Simulation summary

## LiCrS2 (C2/m, #12), neutral Li_i, simulation box of 32 atoms
PBEsol results
remark: doubtful
net spin moment of the cell: 0.162 μB
largest spin moment on one atom: 2.489 μB